DFT results

Compound & Space group & Functional & Largest paramagnetic-state d-shell local moment at long times [Bohr magnetons] & Maximum instantaneous local moment of a d shell [Bohr magnetons] & Mass enhancement m*/m \\
\hline
VB & I41/amd & PBEsol+DMFT & 0.094 & 1.766 & 1.182 \\